{"compound": "interstitial H near the interface of SiO2 on the polar faces of GaN", "system": "0.1 Å into the amorphous SiO2 from interface 2, the N face, (000-1), of GaN against SiO2, bonded to 1 N at charge +1, bonded to 1 Si at charge -1", "method": "HISS", "remark": "one site in one model; one charge is only metastable; the H stays a proton, with its electrons on the stack's own atoms; the same calculation in HSE06 missed its lab check", "E(+1/0) − EV, with EV of GaN [eV]": 4.44}
{"compound": "V_N near the Al₀.₂₅Ga₀.₇₅N/GaN(0001) interface, with the Al₀.₂₅Ga₀.₇₅N pseudomorphic", "system": "3.5 Å into the Al0.25Ga0.75N from interface 1, the Ga face, (0001), of GaN against Al0.25Ga0.75N, at a site bonded to 1 Al + 3 Ga", "method": "HSE06", "remark": "one site in one model; this method missed its lab check", "E(+3/+1) − EV, with EV of GaN [eV]": 0.61, "energy from the +3/+1 defect transition level up to the GaN CBM [eV]": 2.60, "E(+3/+1) − EV, with EV of Al₀.₂₅Ga₀.₇₅N [eV]": 0.79, "energy from the +3/+1 defect transition level up to the Al₀.₂₅Ga₀.₇₅N CBM [eV]": 2.92}
{"compound": "Si dangling bond (backed by three N) with P in place of the Si near the interface of Si3N4 on the polar faces of GaN", "system": "1.0 Å into the amorphous Si3N4 from interface 2, the N face, (000-1), of GaN against Si3N4", "method": "TASK", "remark": "one site in one model; the glass itself may hold the carrier; a nearby site is lower; a lower state of another sort isn't counted; the same calculation in HSE06 missed its lab check", "E(+2/0) − EV, with EV of GaN [eV]": 0.91}
{"compound": "near-interface H interstitial at Al₂O₃ on GaN(0001)", "system": "3.7 Å into the amorphous Al2O3 from interface 1, the Ga face, (0001), of GaN against Al2O3, bonded to 1 O at charge +1, bonded to 2 Al at charge -1", "method": "TASK", "remark": "one site in one model; a metastable level in HSE06; the same calculation in HSE06 missed its lab check", "E(0/-1) − EV, with EV of GaN [eV]": 0.29}
{"compound": "Ga dangling bond (backed by three N) with added Cl near the interface of Al2SiO5 on GaN(0001)", "system": "0.8 Å into the GaN from interface 1, the Ga face, (0001), of GaN against Al2SiO5", "method": "HSE06", "remark": "one site in one model; a metastable level; a lower structure may be missing; the passivant also bonds to other atoms; includes a wider rearrangement of the stack; this method missed its lab check", "E(+2/+1) − EV, with EV of GaN [eV]": 1.08, "E(+1/0) − EV, with EV of GaN [eV]": 0.12}